Compound  Symmetry  System  Functional  Bader charge of Cr (on the site nearest the fault plane) [e]  Distance from Cr to its nearest atom (on the site nearest the fault plane) [Å]  Bader charge of Cr (far from the fault) [e]  Distance from Cr to its nearest atom (far from the fault) [Å]  Relaxation volume (far from the fault) [Å³]
Ru  Fm-3m, no. 225  Cr_Ru at the (111) intrinsic stacking fault  r2SCAN  0.85  2.591  0.87  2.678  -0.5